Calculations on a (110)-oriented surface of In$_3$AsP$_2$ (P4mm) (film thickness 5.6 Å) with PBE (remark: doubtful) yield a density of states at the Fermi level of 0.336 states/eV per atom.